1. o-HfO2 in #29, Ta atom occupying a Hf lattice site: HSE06 net spin moment (charge +1) 0 μB, net spin moment (charge 0) 1 μB, net spin moment (charge -1) 2 μB